Computed values

When Ta5VC6 [P-3m1] is calculated with r²SCAN+rVV10, the density of states within about 0.4 eV of the Fermi level is 0.340 states/eV per atom. When TaNb3AsP3 [Pmm2] is calculated with PBEsol, the density of states within about 0.2 eV of the Fermi level is 0.126 states/eV per atom, the shear modulus (Hill average) is 114.7 GPa, the Young's modulus (Hill average) is 289.0 GPa, the Poisson's ratio (Hill average) is 0.259, the longitudinal speed of sound in a polycrystal is 6.570 km/s and the transverse speed of sound in a polycrystal is 3.745 km/s.